Simulation summary

A neutral O interstitial in ScZn2SbO6 (R3) (40-atom cell) was studied in RS-DDH, where its theoretical maximum bandgap in the neighbourhood of the Fermi energy equals 4.858 eV and its theoretical highest occupied to lowest unoccupied eigenvalue gap equals 4.858 eV.